amorphous indium gallium zinc oxide with an atomic ratio of In:Ga:Zn = 3:2:1, O atom (bonded to 1 In, 1 Ga and 1 Zn at 1.80 to 2.11 Å) (the lower in coupling of 2 such), no defects, quench #2 by r2SCAN with semicore states (remark: such values missed their lab check; a learned potential made the glass) -> quadrupole coupling C_Q of ¹⁷O -3.61 MHz
low-density a-InGaZnO₄ (ρ = 4.75 g/cm³), O atom (bonded to 2 In and 2 Zn at 2.02 to 2.20 Å), no defects, quench #7 by LAK on r2SCAN geometries (remark: such values missed their lab check; a learned potential made the glass) -> quadrupole coupling C_Q of ¹⁷O 1.88 MHz
amorphous indium gallium zinc oxide with an atomic ratio of In:Ga:Zn = 4:2:3, O atom (bonded to 1 Ga and 2 Zn; 2.64 Å from the defect) at interstitial H (charge +1; as a hydroxyl; nearest metals Zn at 2.5 Å, Zn at 2.5 Å, In at 2.5 Å, Ga at 2.8 Å and Ga at 2.8 Å) by HSE06 on r2SCAN geometries (remark: such values missed their lab check; a learned potential made the glass) -> quadrupole coupling C_Q of ¹⁷O 4.13 MHz
amorphous indium gallium oxide with an atomic In:Ga ratio of 3:1, O atom (bonded to 3 In; 3.00 Å from the defect) at an O vacancy holding one H (charge -1; as H on metal; the missing O was bonded to 2 In and 1 Ga; nearest metals In at 2.0 Å, In at 2.0 Å, In at 3.4 Å, In at 3.4 Å and In at 3.5 Å) by HSE06 on r2SCAN geometries (remark: such values missed their lab check; a learned potential made the glass; metals trap two of the electrons, and in HSE06 such forms are almost never as stable as charge +1) -> quadrupole coupling C_Q of ¹⁷O 4.23 MHz
amorphous indium gallium zinc oxide with an atomic ratio of In:Ga:Zn = 10:1:1, O atom (bonded to 2 Ga and 1 Zn; 3.29 Å from the defect) at an O vacancy holding two H (charge +2; as one H on metal and a hydroxyl; the missing O was bonded to 2 In, 1 Ga and 1 Zn; nearest metals In at 2.1 Å, Zn at 2.2 Å, In at 2.2 Å, Ga at 2.4 Å and Ga at 3.7 Å) by LAK on r2SCAN geometries (remark: such values missed their lab check; a learned potential made the glass) -> quadrupole coupling C_Q of ¹⁷O 4.05 MHz
amorphous indium gallium zinc oxide with an atomic ratio of In:Ga:Zn = 2:1:1, O atom (bonded to 2 In and 1 Ga; 3.74 Å from the defect) at an O vacancy (charge 0; the missing O was bonded to 4 In; nearest metals In at 1.7 Å, In at 1.9 Å, In at 2.4 Å, In at 2.7 Å and In at 3.6 Å) by HSE06 on r2SCAN geometries (remark: such values missed their lab check; a learned potential made the glass) -> quadrupole coupling C_Q of ¹⁷O 4.05 MHz
amorphous indium gallium zinc oxide with an atomic ratio of In:Ga:Zn = 1:3:2, O atom (bonded to 1 In, 1 Ga and 2 Zn at 1.82 to 2.17 Å), no defects, quench #2 by HSE06 on r2SCAN geometries (remark: such values missed their lab check; a learned potential made the glass) -> quadrupole coupling C_Q of ¹⁷O -3.30 MHz
amorphous In-Ga-Zn oxide (In:Ga:Zn = 2:1:2), O atom (bonded to 1 In, 1 Ga and 2 Zn at 1.93 to 2.13 Å), defect-free, quenched sample 2 by r2SCAN with semicore states (remark: such values missed their lab check; a learned potential made the glass) -> quadrupole coupling C_Q of ¹⁷O 0.93 MHz
amorphous indium gallium zinc oxide with an atomic ratio of In:Ga:Zn = 3:1:1, O atom (bonded to 2 In and 1 Zn; 3.92 Å from the defect) at an O vacancy holding one H (charge -1; as H on metal; the missing O was bonded to 2 In and 1 Zn; nearest metals Ga at 1.1 Å, Zn at 1.8 Å, Zn at 2.0 Å, In at 3.3 Å and Zn at 3.4 Å) by r²SCAN (remark: such values missed their lab check; a learned potential made the glass; it may ionize in a larger cell; metals trap two of the electrons, and in HSE06 such forms are almost never as stable as charge +1) -> quadrupole coupling C_Q of ¹⁷O 4.81 MHz, field-gradient asymmetry η 0.47
amorphous indium gallium zinc oxide with an atomic ratio of In:Ga:Zn = 3:1:2, O atom (bonded to 3 In and 1 Ga; 2.73 Å from the defect) at interstitial H (charge -1; as H on metal; nearest metals In at 1.8 Å, Ga at 2.2 Å, Zn at 2.3 Å, In at 3.1 Å and In at 3.3 Å) by HSE06 on r2SCAN geometries (remark: such values missed their lab check; a learned potential made the glass; usually not the lowest form at this charge) -> quadrupole coupling C_Q of ¹⁷O -3.45 MHz
amorphous indium gallium zinc oxide with an atomic ratio of In:Ga:Zn = 4:1:1, O atom (bonded to 1 In, 2 Ga and 1 Zn; 3.65 Å from the defect) at interstitial H (charge +1; as a hydroxyl; nearest metals In at 2.3 Å, In at 2.6 Å, Zn at 2.6 Å, In at 2.6 Å and In at 2.8 Å) by HSE06 on r2SCAN geometries (remark: such values missed their lab check; a learned potential made the glass) -> quadrupole coupling C_Q of ¹⁷O 3.55 MHz
amorphous indium gallium oxide with an atomic In:Ga ratio of 1:1, O atom (bonded to 2 In and 1 Ga; 3.92 Å from the defect) at interstitial H (charge -1; as H on metal; nearest metals Ga at 1.6 Å, In at 1.9 Å, Ga at 2.7 Å, In at 2.9 Å and Ga at 3.0 Å) by r²SCAN (remark: such values missed their lab check; a learned potential made the glass; usually not the lowest form at this charge) -> quadrupole coupling C_Q of ¹⁷O 3.06 MHz, field-gradient asymmetry η 0.48
amorphous indium gallium zinc oxide with an atomic ratio of In:Ga:Zn = 5:1:6, O atom (bonded to 2 In and 2 Zn at 1.93 to 2.32 Å), no defects, quench #4 by r2SCAN with semicore states (remark: such values missed their lab check; a learned potential made the glass) -> quadrupole coupling C_Q of ¹⁷O 2.79 MHz
amorphous Ga2O3, O atom (neighbours Ga at 1.89 Å (which has 5 O), Ga at 1.90 Å (4 O), Ga at 1.93 Å (4 O); 3.84 Å from the defect) at an O vacancy (charge +2; the missing O was bonded to 3 Ga; nearest metals Ga at 1.7 Å, Ga at 2.0 Å, Ga at 2.0 Å, Ga at 3.0 Å and Ga at 3.5 Å) by HSE06 on r2SCAN geometries (remark: such values missed their lab check; a learned potential made the glass; includes a lasting rearrangement of the glass) -> quadrupole coupling C_Q of ¹⁷O 7.05 MHz, field-gradient asymmetry η 0.26
amorphous gallium zinc oxide with an atomic Ga:Zn ratio of 1:5, O atom (bonded to 1 Ga and 3 Zn; 3.37 Å from the defect) at interstitial H (charge -1; as H on metal; nearest metals Zn at 1.6 Å, Zn at 2.7 Å, Zn at 2.8 Å, Zn at 3.0 Å and Zn at 3.2 Å) by HSE06 on r2SCAN geometries (remark: such values missed their lab check; a learned potential made the glass; usually not the lowest form at this charge; includes a lasting rearrangement of the glass) -> quadrupole coupling C_Q of ¹⁷O -2.90 MHz
amorphous In-Ga-Zn oxide (In:Ga:Zn = 1:2:1), O atom (bonded to 1 In, 1 Ga and 1 Zn; 2.83 Å from the defect) at an O vacancy holding two H (charge 0; as two H on metals; the missing O was bonded to 1 In, 2 Ga and 1 Zn; nearest metals Ga at 1.8 Å, Ga at 2.1 Å, In at 2.1 Å, Zn at 2.6 Å and Zn at 3.6 Å) by r²SCAN (remark: such values missed their lab check; a learned potential made the glass) -> quadrupole coupling C_Q of ¹⁷O 4.79 MHz, field-gradient asymmetry η 0.48